Simulation summary

- chlorinated monoclinic HfO2(-111), with 2.3 terminal Cl and 6.9 bridging Cl per nm², aniline adsorbed, 1.31 nm² cell: r2SCAN+rVV10 (remark: includes the strain of a crowded layer) nearest-neighbor distance from the molecule's N to surface Hf 3.46 Å, Bader net charge of the adsorbate 0.07 e